gas-phase fragmentation of RuFCl⁺ to Cl⁺ and neutral RuF / ωB97M-V//ωB97X-D3(BJ) (remark: not checked against measurements) / dissociation energy at 0 K 6.99 eV
bond cleavage in the gas-phase Zr(NH2) anion yielding neutral Zr and the NH2 anion / ωB97M-V//ωB97X-D3(BJ) (remark: not checked against measurements; an atom's spin-orbit lowering may be too small) / dissociation energy at 0 K 3.72 eV
gas-phase fragmentation [FeH2(CO)2]⁺ (rearranged structure) → [FeH(CO)2]⁺ + H / ωB97M-V//ωB97X-D3(BJ) (remark: not checked against measurements; a ground state's spin is unsure; a structure keeps a stray imaginary mode) / dissociation energy at 0 K 3.24 eV
gas-phase dissociation HfCp2F2⁺ → HfCp2F⁺ + F / ωB97M-V//ωB97X-D3(BJ) (remark: not checked against measurements) / dissociation energy at 0 K 3.67 eV
gas-phase dissociation InMe(hfac)⁺ → In(hfac)⁺ + CH3, hfac: hexafluoroacetylacetonato / ωB97M-V//ωB97X-D3(BJ) (remark: not checked against measurements) / dissociation energy at 0 K 2.93 eV
gas-phase dissociation (CF3)2CHOH⁻ (rearranged) → CF3CH(O)CF3 + H⁻, parent molecule: hexafluoroisopropanol / ωB97M-V//ωB97X-D3(BJ) (remark: not checked against measurements) / dissociation energy at 0 K 4.01 eV
gas-phase dissociation GeH3(OiPr)⁺ → GeH3 + OiPr⁺ (rearranged) / ωB97M-V//ωB97X-D3(BJ) (remark: not checked against measurements) / dissociation energy at 0 K 0.06 eV
the gas-phase dissociation Ta(NtBu)Br3⁻ → TaBr3 + NtBu⁻ / ωB97M-V//ωB97X-D3(BJ) (remark: not checked against measurements; a ground state's spin is unsure) / dissociation energy at 0 K 7.47 eV